Calculated properties

* B impurity at the (111) Σ7 twist grain boundary in fcc Cu, 0.86 solute atoms per nm²: RPBE (remark: the same calculation in r2SCAN missed its lab check) E_seg at the most stable site (reference: most stable site in bulk Cu, negative = bound) -0.48 eV
* Hf diffusion along the coincidence interface of Cu(111) with Si-terminated 3C-SiC(111), matched at 13:9 surface cells, rotated by 13.9°, SiC strained by -1.4% and -1.4%: PBEsol (remark: the same calculation in r2SCAN missed its lab check; an idealized interface) energy change on segregation from the lowest-energy site in bulk Cu (negative if energetically favourable) -0.88 eV